Computed values

When AuNi4In [Cmmm] is calculated with AM05 (remark: doubtful: it includes the strain energy of another functional's geometry), the ΔEf is -0.03 eV atom⁻¹.